Simulation summary

Ca8P5Se (I-4) by r2SCAN+rVV10 (remark: with most of the surface rearranged) -> elongation of the Wulff polyhedron 1.08, flatness of the Wulff polyhedron 1, fractional area of the dominant set of symmetry-equivalent faces on the Wulff polyhedron 28 %, surface energy weighted by Wulff facet area fractions 0.86 J/m², ΔE_f (5 nm particle) -1.303 eV per atom, Wadell sphericity of the Wulff polyhedron 0.96
VW2B4 (Immm) by DFT-r2SCAN -> net spin moment 0.00 μB per atom
In3Se4 (R-3m) by optB86b-vdW -> energy barrier for interlayer sliding 1.81 meV/Å^2, interlayer sliding barrier (at the harder gap if there are two) 1.81 meV/Å^2
2H-AgGaO2 by r2SCAN+rVV10 -> E_f -1.47 eV per atom